Calculated properties

DFT-HSE06 gives Rh₅Cu₂ (space group Immm, no. 71) (under uniaxial strain of +2.4% in the [001] direction) an electronic DOS in a window of about ±0.2 eV centered on the Fermi energy of 0.755 states/eV per atom, a total energy per atom referenced to zero strain of 5.604 meV atom⁻¹ and a uniaxial stress (+ tensile, − compressive) of 5.487 GPa.
DFT-r2SCAN gives MnPtNiGa (space group F4̄3m, no. 216) (under 12 GPa pressure) an electronic DOS in a window of about ±0.2 eV centered on the Fermi energy of 0.556 states/eV per atom, a Fermi-surface average of vF of 5.312 10⁵ m/s, a spin polarization P close to the Fermi level of -39.31 % and a maximum local spin moment of 3.770 Bohr magnetons.
DFT (LDA) gives Mo₂NiCuAl₄ (space group Amm2, no. 38) an electronic DOS in a window of about ±0.2 eV centered on the Fermi energy of 0.615 states/eV per atom.
DFT (LDA) predicts that NiIn₅ (space group P4/mmm, no. 123) has an electronic DOS in a window of about ±0.2 eV centered on the Fermi energy of 0.545 states/eV per atom.
DFT-r2SCAN predicts that Sc₃HfCo₄ (space group Pmmm, no. 47) has an electronic DOS in a window of about ±0.2 eV centered on the Fermi energy of 0.342 states/eV per atom, a spin polarization P close to the Fermi level of 41.85 % and a maximum local spin moment of 1.044 Bohr magnetons.
SCAN gives WTi₂Si₂C₅ (space group R3m, no. 160) (under 10 GPa pressure) an electronic DOS in a window of about ±0.2 eV centered on the Fermi energy of 0.317 states/eV per atom.
DFT-PBEsol gives MnRh₂In (space group P4/mmm, no. 123) ((001) in-plane biaxial strain of +2%) an electronic DOS in a window of about ±0.2 eV centered on the Fermi energy of 0.726 states/eV per atom, a Fermi-surface average of vF of 2.261 10⁵ m/s, a spin polarization P close to the Fermi level of 70.08 %, a maximum local spin moment of 3.611 Bohr magnetons, a total energy per atom referenced to zero strain of 8.579 meV atom⁻¹ and a mean in-plane stress σ∥ (positive = tensile) of 4.338 GPa.
DFT-PBEsol gives Sc₄ZrFe₅ (space group P4/mmm, no. 123) (under 4 GPa pressure) an electronic DOS in a window of about ±0.2 eV centered on the Fermi energy of 1.219 states/eV per atom and a maximum local spin moment of 0.923 Bohr magnetons.
DFT-PBEsol predicts that Nb3Au (space group Pm-3n) has an electronic DOS in a window of about ±0.2 eV centered on the Fermi energy of 1.436 states/eV per atom, a GH of 69.14 GPa, a modulus of elasticity (Hill average) of 186.1 GPa, a c11 of 369.7 GPa, a c12 of 116.5 GPa and a c44 of 44.99 GPa.
DFT-HSE06 gives Sn2ZrS3Te3 (space group P3m1) (-0.8% uniaxial strain along [11-20]) an electronic DOS in a window of about ±0.2 eV centered on the Fermi energy of 0.126 states/eV per atom.
DFT-PBEsol gives Co₃IrGe₄ (space group C2/m, no. 12) an electronic DOS in a window of about ±0.2 eV centered on the Fermi energy of 0.568 states/eV per atom.
TM predicts that Au3Cu4Si (space group P4/mmm) (at 3 GPa) has an electronic DOS in a window of about ±0.2 eV centered on the Fermi energy of 0.301 states/eV per atom.
r2SCAN+rVV10 predicts that Ti₂Co₂Cu₂GaAl (space group P4̄m2, no. 115) has an electronic DOS in a window of about ±0.2 eV centered on the Fermi energy of 0.868 states/eV per atom.
DFT-PBEsol gives SmAg₂Zn (space group C2/c, no. 15) an electronic DOS in a window of about ±0.2 eV centered on the Fermi energy of 2.908 states/eV per atom, a spin polarization P close to the Fermi level of 84.67 % and a maximum local spin moment of 5.626 Bohr magnetons.
DFT-r2SCAN predicts that Mg₂Al (space group C2/c, no. 15) has an electronic DOS in a window of about ±0.2 eV centered on the Fermi energy of 0.420 states/eV per atom.
DFT-r2SCAN predicts that CrMoN₂ (space group P4/mmm, no. 123) (remark: doubtful) has an electronic DOS in a window of about ±0.2 eV centered on the Fermi energy of 0.487 states/eV per atom, a Fermi-surface average of vF of 4.491 10⁵ m/s, a spin polarization P close to the Fermi level of -14.39 % and a maximum local spin moment of 2.700 Bohr magnetons.
DFT-PBEsol predicts that Fe₅PtPd₃Ni (space group P4mm, no. 99) ((100) in-plane biaxial strain of -1.5%) has an electronic DOS in a window of about ±0.2 eV centered on the Fermi energy of 0.708 states/eV per atom, a spin polarization P close to the Fermi level of -55.72 %, a maximum local spin moment of 2.842 Bohr magnetons and a mean in-plane stress σ∥ (positive = tensile) of -6.743 GPa.
HSE06+D3(BJ) predicts that Cu₂Te (space group Cmcm, no. 63) ((010) in-plane biaxial strain of +1%) has an electronic DOS in a window of about ±0.2 eV centered on the Fermi energy of 0.301 states/eV per atom.
DFT (LDA) predicts that CuO (space group Cmce, no. 64) ([010]–[100] shear strain: +2.25%) has an electronic DOS in a window of about ±0.2 eV centered on the Fermi energy of 0.829 states/eV per atom.
DFT-r2SCAN predicts that delta′-Ti₂N (space group I4₁/amd, no. 141) (under uniaxial strain of +1.2% in the [001] direction) has an electronic DOS in a window of about ±0.2 eV centered on the Fermi energy of 0.412 states/eV per atom, a total energy per atom referenced to zero strain of 1.412 meV atom⁻¹ and a uniaxial stress (+ tensile, − compressive) of 3.318 GPa.
DFT-PBEsol predicts that A15 V₃Au (space group Pm3̄n, no. 223) has an electronic DOS in a window of about ±0.2 eV centered on the Fermi energy of 1.756 states/eV per atom.
DFT (LDA) predicts that TaNi₃ (space group Pmmn, no. 59) has an electronic DOS in a window of about ±0.2 eV centered on the Fermi energy of 0.595 states/eV per atom.
TASK predicts that Pb₂Si₇C (space group R3m, no. 160) has an electronic DOS in a window of about ±0.2 eV centered on the Fermi energy of 0.121 states/eV per atom.
r2SCAN+rVV10 gives ε-Ni₃N (uniaxial strain ∥ [11̄00]: +1%, transverse dimensions constant) an electronic DOS in a window of about ±0.2 eV centered on the Fermi energy of 0.577 states/eV per atom.
WC gives KNp₂Te₆ (space group Immm, no. 71) an electronic DOS in a window of about ±0.2 eV centered on the Fermi energy of 1.933 states/eV per atom and a spin polarization P close to the Fermi level of 92.39 %.
DFT-HSE06 predicts that Ir2C (space group Pnnm) has an electronic DOS in a window of about ±0.2 eV centered on the Fermi energy of 0.373 states/eV per atom.
DFT (LDA) predicts that PdNi₂Au₂In (space group P3m1, no. 156) (remark: doubtful: the cells may differ in a second way, such as a distortion that only some of them made, so their differences needn't come from the stated change) has an electronic DOS in a window of about ±0.2 eV centered on the Fermi energy of 0.644 states/eV per atom.
DFT (LDA) gives Pt₄Au₃Sn (space group I4/mmm, no. 139) (cell parameters taken from Pt₄Cu₃Sn) an electronic DOS in a window of about ±0.2 eV centered on the Fermi energy of 0.320 states/eV per atom.
EV93 gives BaNiGa₂ (space group Cmcm, no. 63) an electronic DOS in a window of about ±0.2 eV centered on the Fermi energy of 0.595 states/eV per atom.
WC gives MoAu₅ (space group Cmmm, no. 65) (remark: not the ground state) an electronic DOS in a window of about ±0.2 eV centered on the Fermi energy of 0.755 states/eV per atom, a spin polarization P close to the Fermi level of -12.53 % and a maximum local spin moment of 1.502 Bohr magnetons.
AM05 predicts that Y₃PSb₂ (space group P3̄m1, no. 164) ((0001) in-plane biaxial strain of +0.75%) has an electronic DOS in a window of about ±0.2 eV centered on the Fermi energy of 0.180 states/eV per atom, a total energy per atom referenced to zero strain of 0.942 meV atom⁻¹ and a mean in-plane stress σ∥ (positive = tensile) of 0.802 GPa.
DFT (LDA) gives Re5Fe3 (space group Cmmm) (on the lattice of Mn5Fe3) an electronic DOS in a window of about ±0.2 eV centered on the Fermi energy of 0.697 states/eV per atom.